r²SCAN+rVV10 predicts that AgPSe$_{4}$ (C2/c, no. 15) has a n(Ag 4d) per atom summed over filled states of 9.8, an occupied Ag 4d band centre relative to the VBM of -3.76 eV, a n(P 3p) per atom summed over filled states of 3.0, a n(Se 4p) per atom summed over filled states of 4.3 and an occupied Se 4p band centre relative to the VBM of -3.35 eV.
r²SCAN+rVV10 gives C$_{12}$H$_{9}$AuCl$_{3}$N$_{3}$ (P$\bar{1}$, no. 2) a n(H 1s) per atom summed over filled states of 0.7, an occupied H 1s band centre relative to the VBM of -6.30 eV, a n(Cl 3p) per atom summed over filled states of 5.5 and an occupied Cl 3p band centre relative to the VBM of -2.13 eV.
r2SCAN predicts that LaRu$_{2}$GeAs (I4mm, no. 107) has a n(La 5d) per atom summed over filled states of 2.0, a centroid of the occupied La 5d PDOS (E$_{F}$ = 0) of -2.83 eV, a n(La 4f) per atom summed over filled states of 0.2, a centroid of the occupied La 4f PDOS (E$_{F}$ = 0) of -1.96 eV, a n(Ru 4d) per atom summed over filled states of 7.4 and a centroid of the occupied Ru 4d PDOS (E$_{F}$ = 0) of -2.49 eV.
r²SCAN+U predicts that BaMn3Fe3O11 (Cmcm) has a n(Ba 5p) per atom summed over filled states of 5.9, an occupied Ba 5p band centre relative to the VBM of -11.30 eV, a n(Mn 3d) per atom summed over filled states of 4.8, an occupied Mn 3d band centre relative to the VBM of -4.68 eV, a n(Fe 3d) per atom summed over filled states of 5.7 and an occupied Fe 3d band centre relative to the VBM of -6.42 eV.
r2SCAN predicts that CeMg$_{2}$Si$_{2}$ (P4/mmm, no. 123) has a n(Ce 5d) per atom summed over filled states of 2.5, a centroid of the occupied Ce 5d PDOS (E$_{F}$ = 0) of -2.29 eV, a n(Ce 4f) per atom summed over filled states of 1.2, a centroid of the occupied Ce 4f PDOS (E$_{F}$ = 0) of -0.30 eV, a n(Si 3p) per atom summed over filled states of 3.4 and a centroid of the occupied Si 3p PDOS (E$_{F}$ = 0) of -2.77 eV.
r²SCAN+rVV10 gives TlScGa$_{2}$Br$_{6}$ (R3, no. 146) a n(Tl 6s) per atom summed over filled states of 1.9, an occupied Tl 6s band centre relative to the VBM of -4.25 eV, a n(Tl 6p) per atom summed over filled states of 0.8, a n(Sc 3d) per atom summed over filled states of 1.5, a n(Ga 4s) per atom summed over filled states of 1.9 and an occupied Ga 4s band centre relative to the VBM of -3.20 eV.
r²SCAN+U gives Li2Cr2PaO7 (Cm) a n(O 2p) per atom summed over filled states of 4.9 and an occupied O 2p band centre relative to the VBM of -3.70 eV.
r2SCAN predicts that Nb$_{2}$Ga$_{3}$Ge (C2/m, no. 12) has a n(Ge 4s) per atom summed over filled states of 1.2, a centroid of the occupied Ge 4s PDOS (E$_{F}$ = 0) of -9.28 eV, a n(Ge 4p) per atom summed over filled states of 2.7 and a centroid of the occupied Ge 4p PDOS (E$_{F}$ = 0) of -3.57 eV.
r2SCAN predicts that Zr$_{2}$Rh$_{4}$Pt$_{2}$B (I4/mmm, no. 139) has a n(Zr 4d) per atom summed over filled states of 2.8, a centroid of the occupied Zr 4d PDOS (E$_{F}$ = 0) of -3.25 eV, a n(Rh 4d) per atom summed over filled states of 8.3, a centroid of the occupied Rh 4d PDOS (E$_{F}$ = 0) of -2.81 eV, a n(Pt 5d) per atom summed over filled states of 8.8 and a centroid of the occupied Pt 5d PDOS (E$_{F}$ = 0) of -4.10 eV.
r2SCAN gives YRh$_{2}$In (P4/mmm, no. 123) a n(In 5p) per atom summed over filled states of 2.1 and a centroid of the occupied In 5p PDOS (E$_{F}$ = 0) of -3.19 eV.
r²SCAN+rVV10 gives tetragonal IrBi4 (I4_1/a, No. 88) a n(Ir 5d) per atom summed over filled states of 8.2, a centroid of the occupied Ir 5d PDOS (E$_{F}$ = 0) of -2.66 eV, a n(Bi 6s) per atom summed over filled states of 1.9, a centroid of the occupied Bi 6s PDOS (E$_{F}$ = 0) of -10.90 eV, a n(Bi 6p) per atom summed over filled states of 3.0 and a centroid of the occupied Bi 6p PDOS (E$_{F}$ = 0) of -3.11 eV.
r²SCAN+rVV10 gives Td-tantalum iridium telluride a n(Te 5p) per atom summed over filled states of 4.1 and a centroid of the occupied Te 5p PDOS (E$_{F}$ = 0) of -3.58 eV.
r2SCAN gives Ti$_{5}$Co$_{4}$Ir (P4/mmm, no. 123) a n(Ti 3d) per atom summed over filled states of 2.9, a centroid of the occupied Ti 3d PDOS (E$_{F}$ = 0) of -2.48 eV, a n(Co 3d) per atom summed over filled states of 7.8, a centroid of the occupied Co 3d PDOS (E$_{F}$ = 0) of -2.71 eV, a n(Ir 5d) per atom summed over filled states of 8.0 and a centroid of the occupied Ir 5d PDOS (E$_{F}$ = 0) of -4.02 eV.
r²SCAN+U+rVV10 predicts that Mn$_{3}$Sn$_{5}$Br$_{16}$ (Cm, no. 8) has a n(Mn 3d) per atom summed over filled states of 5.2, an occupied Mn 3d band centre relative to the VBM of -3.82 eV, a n(Sn 5s) per atom summed over filled states of 2.0, an occupied Sn 5s band centre relative to the VBM of -5.02 eV, a n(Sn 5p) per atom summed over filled states of 1.5 and a n(Br 4p) per atom summed over filled states of 5.4.
r²SCAN+rVV10 gives C$_{18}$H$_{16}$N$_{2}$ (P2$_{1}$/c, no. 14) a n(C 2p) per atom summed over filled states of 2.8, an occupied C 2p band centre relative to the VBM of -5.65 eV, a n(H 1s) per atom summed over filled states of 0.7, an occupied H 1s band centre relative to the VBM of -6.64 eV, a n(N 2p) per atom summed over filled states of 3.0 and an occupied N 2p band centre relative to the VBM of -6.23 eV.
r2SCAN predicts that CsTl$_{2}$In$_{3}$F$_{12}$ (R$\bar{3}$m, no. 166) has a n(Cs 5p) per atom summed over filled states of 5.9, an occupied Cs 5p band centre relative to the VBM of -4.85 eV, a n(Tl 6s) per atom summed over filled states of 1.9, an occupied Tl 6s band centre relative to the VBM of -1.18 eV, a n(Tl 6p) per atom summed over filled states of 0.4 and an occupied Tl 6p band centre relative to the VBM of -1.66 eV.
r2SCAN gives TiVGaC (P$\bar{6}$m2, no. 187) a n(Ti 3d) per atom summed over filled states of 2.8, a centroid of the occupied Ti 3d PDOS (E$_{F}$ = 0) of -2.59 eV, a n(V 3d) per atom summed over filled states of 3.9, a centroid of the occupied V 3d PDOS (E$_{F}$ = 0) of -2.58 eV, a n(Ga 4s) per atom summed over filled states of 1.2 and a centroid of the occupied Ga 4s PDOS (E$_{F}$ = 0) of -6.31 eV.
r2SCAN gives PrNi2Sn2 (I4/mmm) a n(Sn 5p) per atom summed over filled states of 3.0 and a centroid of the occupied Sn 5p PDOS (E$_{F}$ = 0) of -2.94 eV.
r2SCAN predicts that TlCrO4 (Pnma) has a n(Tl 6s) per atom summed over filled states of 1.3, an occupied Tl 6s band centre relative to the VBM of -2.62 eV, a n(Tl 6p) per atom summed over filled states of 0.5, an occupied Tl 6p band centre relative to the VBM of -3.23 eV, a n(Cr 3d) per atom summed over filled states of 3.9 and an occupied Cr 3d band centre relative to the VBM of -3.56 eV.
r²SCAN+rVV10 gives C$_{10}$H$_{9}$BrO$_{5}$ (P$\bar{1}$, no. 2) a n(Br 4p) per atom summed over filled states of 5.0 and an occupied Br 4p band centre relative to the VBM of -2.86 eV.
r2SCAN gives Ta4GaC3 (P63/mmc) a n(C 2p) per atom summed over filled states of 3.3 and a centroid of the occupied C 2p PDOS (E$_{F}$ = 0) of -5.33 eV.
r2SCAN predicts that Rb$_{2}$PbW$_{3}$O$_{12}$ (R$\bar{3}$m, no. 166) has a n(W 5d) per atom summed over filled states of 3.0, an occupied W 5d band centre relative to the VBM of -4.18 eV, a n(O 2p) per atom summed over filled states of 4.9 and an occupied O 2p band centre relative to the VBM of -2.24 eV.
r²SCAN+rVV10 gives Li$_{2}$CaAt$_{4}$ (C2/m, no. 12) a n(At 6p) per atom summed over filled states of 5.7 and an occupied At 6p band centre relative to the VBM of -1.43 eV.
r2SCAN gives Ir$_{6}$InB$_{5}$ (C2/m, no. 12) a n(Ir 5d) per atom summed over filled states of 7.9, a centroid of the occupied Ir 5d PDOS (E$_{F}$ = 0) of -3.73 eV, a n(In 5s) per atom summed over filled states of 1.1, a centroid of the occupied In 5s PDOS (E$_{F}$ = 0) of -5.88 eV, a n(In 5p) per atom summed over filled states of 1.6 and a centroid of the occupied In 5p PDOS (E$_{F}$ = 0) of -5.14 eV.